Simulation summary

We ran PET-OMat-S (machine-learned potential) on moissanite-6H (CSi) (initial space group P63mc, form 2) and found that its total energy with respect to the P3m1 structure is -539.5 meV per atom.